DFT results

| compound | symmetry | system | theory | remark | result |
|---|---|---|---|---|---|
| monoclinic HfO2 | P21/c | S on O's site, on the O site with 3 Hf neighbours at a mean 2.08 Å, net spin 0 μB at charge +4 and 1 μB at charge +3, in a metastable form at charge +3 | DD-r2SCAN | it has rearranged away from the named sites; the same atoms are lower as another defect; a lower electronic state was found; one charge is never the lowest (negative U); the host also self-traps holes; such barriers missed their lab check, and real ones can be far lower | classical hole trapping barrier from configuration-coordinate potential energy curves, defect charge +3 before capture 0.02 eV; hole capture barrier from Marcus theory (initial charge state +3) 0.00 eV |
| wurtzite ZnO | P63mc | N on O's site next to a vacancy of Zn, charge -2, spin 1/2, about Cs symmetry, nucleus: O with 3 Zn at 1.88 to 1.89 Å, 3.6 Å from the atom with the most spin, mean of 2 alike | r2SCAN on HSE06 geometries | in a test radical the isotropic part was over 25% off the all-electron value | isotropic ¹⁷O hyperfine constant A_iso -1.77 MHz; ¹⁷O dipolar hyperfine coupling T (A∥ = a_iso + 2T) -1.08 MHz |
| the gas-phase abstraction TiF4 + H → TiF3 + HF | - | - | PBE0-D3(BJ)//ωB97X-D3(BJ) | the same calculation in ωB97M-V missed its lab check on transition metals' reaction enthalpies | heat of reaction ΔH at 298 K -11.5 kJ mol⁻¹ |
| amorphous Al2O3 | - | one N2 molecule, at one cell's bottleneck, centred 1.42 Å from the nearest atom of the undisturbed glass, closest contact N to Al 1.99 Å | r2SCAN+rVV10 | not checked against measurements; a learned potential made the glass; bonds of the glass change; for the intact gas, which may also react with the glass; one of the path's saddles is unconfirmed, so the barrier may be too low; a lower path may be missing | activation energy for permeation, from the gas phase to the top of the easiest path through the glass 4.38 eV; energy barrier for diffusion along the easiest path through the glass (highest point minus lowest-energy site) 2.99 eV; ZPE correction to the permeation barrier 0.10 eV |
| decomposition of surface-bound WHBr to surface-bound WH and bromine adatom on W(110) | - | - | optB88-vdW//rev-vdW-DF2 | the same calculation in rev-vdW-DF2 missed its lab check | activation barrier relative to the adsorbed reactant 0.46 eV |
| the reaction Al(CH3)3Cl* + MoCl3* → Al(CH3)2Cl* + Mo(CH3)Cl3* on Mo(110) | - | - | RPBE//rev-vdW-DF2 | this method puts whole depositions too far uphill; a pose with a barely broken bond is lower; a bond is so stretched that an adsorbate may be little more than its pieces | ΔE of reaction with adsorbates at infinite separation -0.94 eV |
| Ru(0001) surface with a 1/4 ML p(2×2) oxygen adlayer in hcp hollow sites | - | O atom (in CO; bonded to C) of reacted Cr(CO)6 (split into C5CrO5 (on Ru) and CO (on Ru)), surface concentration Γ = 0.99 nm⁻² | PBEsol ΔSCF on r2SCAN+rVV10 geometries | not checked against measurements; other products may be lower | BE(O 1s) + Φ(adsorbate-free surface) − BE(O 1s, O bonded to C in Cr(CO)6 gas) -2.80 eV |
| surface-bound SiF2I2 on IrSi (011) in the b < a < c axis setting, Si-terminated | - | - | optB88-vdW//rev-vdW-DF2 | the same calculation in rev-vdW-DF2 missed its lab check | energy of adsorption (negative = exothermic) -0.73 eV; ΔE_form (ref. HF(g), SiH4(g), HI(g), H2(g)) -4.62 eV |
| decomposition of surface-bound CH2CHCHO to surface-bound CH2CHCO and hydrogen adatom on Rh(111) | - | - | rev-vdW-DF2 | not checked against measurements | ΔE of reaction with adsorbates at infinite separation -0.25 eV |
| InGaZnO4 | P2/m | Al on Zn's site next to a vacancy of O, with its cations ordered, on the O site with 3 In + 1 Zn neighbours at a mean 2.12 Å, net spin 1 μB at charge +2 and 0 μB at charge +1, in a metastable form at charge +1 | HSE | one charge is never the lowest (negative U); the pair isn't bound at some charges; such values missed their lab check | luminescence band width at 0 K for capture of a hole by the defect with charge +1 0.44 eV |
| monoclinic (P21/c) Hf0.5Zr0.5O2 with Ti on 6.25% of the cation sites | - | clamped to the polar phase's (111) plane at +2% biaxial strain, in its own lowest orientation, one quasi-random Hf15Zr15Ti2O64 cell | r²SCAN | not checked against measurements | mean static dielectric constant at fixed strain 21.7; clamped static out-of-plane κ for a long axis about 55° and a 2-fold axis about 55° to the film normal, the normal lying in the obtuse angle 22.6; tr(ε_∞)/3 4.97; smallest principal component of the clamped static dielectric tensor 17.2; intermediate principal value of the clamped static dielectric tensor 23.4; largest principal static dielectric constant at fixed strain 24.5 |
| β-Si3N4(0001) with NH2 and NH coverages of 6.0 and 6.0 nm⁻² | - | band of the symmetric N-C stretch of CH3 bonded to N (mixed with the rock of CH3 bonded to N; one mode per cell) at the reacting site after the step N-H* + SiMe3(NMe2) → N-SiMe2(NMe2)* + CH4, cell area 1.5 nm² | GGA-PBEsol | not checked against measurements; the product may have lower forms; rough, from few k-points | in-plane infrared intensity I_x + I_y per cell 120 km/mol |
| alpha-Rh2As | - | r²SCAN geometry | GGA-PBEsol | - | Fermi velocity averaged over the Fermi surface 8.06 ×10⁵ m/s |
| fcc Ir Σ9[1-10](552)/(-1-12) ATGB | - | - | r²SCAN | - | shortest Ir–Ir interatomic distance 2.44 Å |
| fluorinated bixbyite In2O3(111), with 3.4 bridging F per nm², after adsorbing 0.6 HF per nm² | - | 1.78 nm² cell | r2SCAN+rVV10 | from a provisional projection | avg. ICOHP (In–O back bonds, intact), before modification, surface In binding 1 added F -3.72 eV; average In-O back-bond ICOHP after surface modification (unbroken bonds, surface In with 1 added F) -3.36 eV |
| amorphous InGaZnO_x (In/Ga/Zn molar ratio 2/1/1) | - | H on metal at an O vacancy holding one H (charge -1; with two electrons trapped on metals) | LAK on r2SCAN geometries | such values missed their lab check, which had only other elements; a learned potential made the glass; most sites may ionize in a larger cell; some sites aren't minima in HSE06; some sites include a lasting rearrangement of the glass; most sites are probably less stable than at charge +1 | arithmetic mean of the ²H C_Q magnitudes at 17 sites 0.061 MHz; minimum magnitude of the ²H quadrupolar coupling constant C_Q over 17 sites 0.032 MHz; max. absolute ²H QCC (C_Q, 17 sites) 0.096 MHz; site-to-site variation in the absolute ²H quadrupole coupling constant C_Q (1σ, 17 sites) 0.019 MHz; size of the quadrupole coupling C_Q of ²H (mean over the 4 sites where it's bonded to 1 In and 1 Ga) 0.066 MHz; size of the quadrupole coupling C_Q of ²H (mean over the 5 sites where it's bonded to 1 In and 1 Zn) 0.062 MHz |
| 4H-SiC | P63mc | vacancy of C next to a vacancy of C, on the hexagonal site of C and the quasi-cubic site of C, net spin 0 μB at charge +2 and 1 μB at charge +1 | HISS + one-dimensional multiphonon theory with HSE06 coupling | such values missed their lab check badly, and real capture can be far faster | hole capture cross section by direct multiphonon emission at 300 K for the defect in charge state +1 4.5e-21 cm² |
| Sc adatom on Al-terminated L12 Al3Sc(210) | - | most stable termination, unreconstructed | r2SCAN + transition-state theory with r2SCAN vibrations | this method missed its lab check on pure metals' adatoms; a lower path may exist; uses lower magnetic states in which it wasn't relaxed; this ideal face wouldn't be stable in equilibrium | log10 of the in-plane defect diffusivity perpendicular to [001] in cm²/s at 300 °C -19.3 |
| adsorbate-free anatase TiO2(101) | - | ordered monolayer of the phosphonic acid C8H19O3P (R-PO(OH)2 → RPO3H* + H*, R = octyl, H* on a surface anion), grafting density 3.45 molecules/nm², 2 per simulation cell | rev-vdW-DF2 | this kind of calculation missed its lab check | monolayer height, measured from the uncoated surface's highest atom to the molecules' highest atom with H omitted 9.0 Å |
| gas-phase reaction AlMe2(NMe2) → AlHMe2 + MeN=CH2 | - | - | transition-state theory on ωB97M(2)//PBE0-D3(BJ) | not checked against measurements; the saddle lies below the separated products | log10 k∞ (s⁻¹) at 200 °C -5.5; log10 k∞ (s⁻¹) at 300 °C -2.2; log10 k∞ (s⁻¹) at 400 °C 0.2 |
| reaction Cu(hfac)2* → Cu(hfac)* + hfac* on Al-terminated θ-CuAl2(001) precovered with 3.8 C2H5 per nm² | - | 1.83 nm² cell, hfac: hexafluoroacetylacetonate | harmonic transition-state theory on rev-vdW-DF2 | this method missed its lab check on clean surfaces' barriers; the surface itself rearranges; may be too fast, as any rise to the separated fragments isn't counted; further bonds break past the saddle | log₁₀ of the forward rate constant k_f (s⁻¹) at 200 °C 8.4; log₁₀ of the forward rate constant k_f (s⁻¹) at 300 °C 8.9; log₁₀ of the forward rate constant k_f (s⁻¹) at 400 °C 9.3; base-10 logarithm of the reaction probability per incident gas molecule at 300 °C, if not blocked by the layer 0.0 |
| diamond cubic Si | Fd-3m | Al on Si's site next to a vacancy of Si, charge -1, spin 1, about D3d symmetry, nucleus: Si with 4 Si at 2.36 to 2.39 Å, 4.0 Å from the atom with the most spin, mean of 6 alike | DD-PBE0 on HSE06 geometries | the ground state is unsure | ∫(ρ↑ − ρ↓) dV over the atom's Voronoi cell 0.012 electrons |
| short-circuited Mo(110)/wurtzite AlN(0001)/Mo(110) capacitor | - | 8 cation planes thick, bcc Mo strained to fit the film, abrupt single-domain model, polarized from bottom to top, with one N moved from the film's outermost layer into the electrode at the top interface, one per 42 Å², neutral cell, planes counted from the interface that the polarization points away from | r2SCAN+rVV10 | not checked against measurements | PDOS of cation plane 1 at the Fermi level 0.0087 per eV per cation; PDOS of cation plane 2 at the Fermi level 0.00072 per eV per cation; PDOS of cation plane 3 at the Fermi level 8.1e-05 per eV per cation; PDOS of cation plane 4 at the Fermi level 2.4e-05 per eV per cation; PDOS of cation plane 5 at the Fermi level 8.8e-05 per eV per cation; PDOS of cation plane 6 at the Fermi level 0.00089 per eV per cation |
| added Cu atom in a-CaMgSi2O6 | - | +2 charge state, Fermi level at the middle of the gap, averaged over supercells using the most stable site in each | r²SCAN | not checked against measurements; a learned potential made the glass | incorporation energy with respect to bulk Cu 2.33 eV; solution energy referenced to the isolated Cu atom -1.57 eV |